Computed values

crystal & system & method & remark & log10 of the uptake rate on Ru(0001) over that on HfO2 (150 °C) \\
\hline
bare Ru(0001) versus amorphous HfO2 with 6.7 OH per nm² & initial uptake of bis(ethylcyclopentadienyl)ruthenium after the inhibitor trimethoxy(propyl)silane (100 Pa; a layer with a one-molecule gap in each cell wherever it stays), precursor at 10 Pa & transition-state theory on optB88-vdW//r²SCAN+rVV10 (no better than guessing on published processes) & r2SCAN+rVV10 missed its lab check on sticking probabilities; first steps on ideal surfaces, not a film's selectivity; one patch of a glass that a learned potential made; this approach missed its lab check on selectivity & 30.9 \\